r2SCAN+rVV10 run on monoclinic ScCs3Cl6 (C2/c) finished: me* along b = 5.0 m_e, electron effective mass along a direction 4° from [001] = 32 m_e